Simulation summary

1. MgTiIn2 (P4/mmm): r2SCAN square root of the per-axis mean-square displacement (MSD) of Mg at 0 K 0.058 Å, square root of the per-axis mean-square displacement (MSD) of Ti at 0 K 0.047 Å, square root of the per-axis mean-square displacement (MSD) of In at 0 K 0.038 Å
2. Zr$_6$CuBi$_2$ (#189): r2SCAN square root of the per-axis mean-square displacement (MSD) of Zr at 0 K 0.037 Å, square root of the per-axis mean-square displacement (MSD) of Cu at 0 K 0.043 Å, square root of the per-axis mean-square displacement (MSD) of Bi at 0 K 0.030 Å
3. LuV2O6 (P-1): r2SCAN+U square root of the per-axis mean-square displacement (MSD) of Lu at 0 K 0.031 Å, square root of the per-axis mean-square displacement (MSD) of V at 0 K 0.037 Å, square root of the per-axis mean-square displacement (MSD) of O at 0 K 0.057 Å
4. CrPSe3S (C2/m): r2SCAN+rVV10 square root of the per-axis mean-square displacement (MSD) of Cr at 0 K 0.044 Å, square root of the per-axis mean-square displacement (MSD) of P at 0 K 0.047 Å, square root of the per-axis mean-square displacement (MSD) of Se at 0 K 0.045 Å, square root of the per-axis mean-square displacement (MSD) of S at 0 K 0.051 Å
5. KNaS (#62): r2SCAN square root of the per-axis mean-square displacement (MSD) of K at 0 K 0.065 Å, square root of the per-axis mean-square displacement (MSD) of Na at 0 K 0.070 Å, square root of the per-axis mean-square displacement (MSD) of S at 0 K 0.059 Å
6. LiBa$_2$AlS$_4$ (#11): r2SCAN+rVV10 square root of the per-axis mean-square displacement (MSD) of Li at 0 K 0.091 Å, square root of the per-axis mean-square displacement (MSD) of Ba at 0 K 0.041 Å, square root of the per-axis mean-square displacement (MSD) of Al at 0 K 0.051 Å, square root of the per-axis mean-square displacement (MSD) of S at 0 K 0.057 Å
7. LaRhSi$_2$ (#63): r2SCAN square root of the per-axis mean-square displacement (MSD) of La at 0 K 0.034 Å, square root of the per-axis mean-square displacement (MSD) of Rh at 0 K 0.038 Å, square root of the per-axis mean-square displacement (MSD) of Si at 0 K 0.053 Å
8. Mg$_{14}$CoVO$_{16}$ (#47): r2SCAN+U square root of the per-axis mean-square displacement (MSD) of Mg at 0 K 0.047 Å, square root of the per-axis mean-square displacement (MSD) of Co at 0 K 0.038 Å, square root of the per-axis mean-square displacement (MSD) of V at 0 K 0.036 Å, square root of the per-axis mean-square displacement (MSD) of O at 0 K 0.051 Å
9. HoBi$_2$O$_4$Br (#123): r2SCAN square root of the per-axis mean-square displacement (MSD) of Ho at 0 K 0.031 Å, square root of the per-axis mean-square displacement (MSD) of Bi at 0 K 0.030 Å, square root of the per-axis mean-square displacement (MSD) of O at 0 K 0.056 Å, square root of the per-axis mean-square displacement (MSD) of Br at 0 K 0.051 Å
10. ZnCoCr4O8 (F-43m): r2SCAN+U square root of the per-axis mean-square displacement (MSD) of Zn at 0 K 0.039 Å, square root of the per-axis mean-square displacement (MSD) of Co at 0 K 0.039 Å, square root of the per-axis mean-square displacement (MSD) of Cr at 0 K 0.035 Å, square root of the per-axis mean-square displacement (MSD) of O at 0 K 0.050 Å
11. AgAlGeSe4 (I-4): r2SCAN+rVV10 square root of the per-axis mean-square displacement (MSD) of Ag at 0 K 0.051 Å, square root of the per-axis mean-square displacement (MSD) of Al at 0 K 0.054 Å, square root of the per-axis mean-square displacement (MSD) of Ge at 0 K 0.042 Å, square root of the per-axis mean-square displacement (MSD) of Se at 0 K 0.045 Å
12. Ba$_2$Hf$_7$O$_{16}$ (#148): r2SCAN square root of the per-axis mean-square displacement (MSD) of Ba at 0 K 0.033 Å, square root of the per-axis mean-square displacement (MSD) of Hf at 0 K 0.027 Å, square root of the per-axis mean-square displacement (MSD) of O at 0 K 0.053 Å
13. Sr$_4$GeN$_4$ (#14): r2SCAN square root of the per-axis mean-square displacement (MSD) of Sr at 0 K 0.041 Å, square root of the per-axis mean-square displacement (MSD) of Ge at 0 K 0.036 Å, square root of the per-axis mean-square displacement (MSD) of N at 0 K 0.061 Å
14. Zn3GaAlSe6 (R3): r2SCAN square root of the per-axis mean-square displacement (MSD) of Zn at 0 K 0.049 Å, square root of the per-axis mean-square displacement (MSD) of Ga at 0 K 0.044 Å, square root of the per-axis mean-square displacement (MSD) of Al at 0 K 0.052 Å, square root of the per-axis mean-square displacement (MSD) of Se at 0 K 0.043 Å
15. SrPt$_2$O$_6$ (#162): r2SCAN square root of the per-axis mean-square displacement (MSD) of Sr at 0 K 0.043 Å, square root of the per-axis mean-square displacement (MSD) of Pt at 0 K 0.028 Å, square root of the per-axis mean-square displacement (MSD) of O at 0 K 0.057 Å
16. SrBi$_2$O$_6$ (#162): r2SCAN square root of the per-axis mean-square displacement (MSD) of Sr at 0 K 0.042 Å, square root of the per-axis mean-square displacement (MSD) of Bi at 0 K 0.030 Å, square root of the per-axis mean-square displacement (MSD) of O at 0 K 0.060 Å
17. Cs2RbAs2Cl9 (P-3m1): r2SCAN+rVV10 square root of the per-axis mean-square displacement (MSD) of Cs at 0 K 0.050 Å, square root of the per-axis mean-square displacement (MSD) of Rb at 0 K 0.067 Å, square root of the per-axis mean-square displacement (MSD) of As at 0 K 0.047 Å, square root of the per-axis mean-square displacement (MSD) of Cl at 0 K 0.068 Å
18. Ba$_2$Mn$_3$As$_2$O$_2$ (#139): r2SCAN square root of the per-axis mean-square displacement (MSD) of Ba at 0 K 0.037 Å, square root of the per-axis mean-square displacement (MSD) of Mn at 0 K 0.046 Å, square root of the per-axis mean-square displacement (MSD) of As at 0 K 0.042 Å, square root of the per-axis mean-square displacement (MSD) of O at 0 K 0.064 Å
19. Y$_2$Te$_3$ (#12): r2SCAN+rVV10 square root of the per-axis mean-square displacement (MSD) of Y at 0 K 0.042 Å, square root of the per-axis mean-square displacement (MSD) of Te at 0 K 0.040 Å
20. ZnInGaTe$_4$ (#82): r2SCAN+rVV10 square root of the per-axis mean-square displacement (MSD) of Zn at 0 K 0.051 Å, square root of the per-axis mean-square displacement (MSD) of In at 0 K 0.043 Å, square root of the per-axis mean-square displacement (MSD) of Ga at 0 K 0.046 Å, square root of the per-axis mean-square displacement (MSD) of Te at 0 K 0.041 Å
21. Cs2Pt3S4 (Fmmm): r2SCAN+rVV10 square root of the per-axis mean-square displacement (MSD) of Cs at 0 K 0.048 Å, square root of the per-axis mean-square displacement (MSD) of Pt at 0 K 0.034 Å, square root of the per-axis mean-square displacement (MSD) of S at 0 K 0.051 Å
22. CuF$_3$ (#167): r2SCAN square root of the per-axis mean-square displacement (MSD) of Cu at 0 K 0.036 Å, square root of the per-axis mean-square displacement (MSD) of F at 0 K 0.060 Å
23. YScO$_3$ (#73): r2SCAN square root of the per-axis mean-square displacement (MSD) of Y at 0 K 0.034 Å, square root of the per-axis mean-square displacement (MSD) of Sc at 0 K 0.041 Å, square root of the per-axis mean-square displacement (MSD) of O at 0 K 0.054 Å
24. Mn3In2Cl8 (C2/m): r2SCAN+U+rVV10 square root of the per-axis mean-square displacement (MSD) of Mn at 0 K 0.055 Å, square root of the per-axis mean-square displacement (MSD) of In at 0 K 0.058 Å, square root of the per-axis mean-square displacement (MSD) of Cl at 0 K 0.065 Å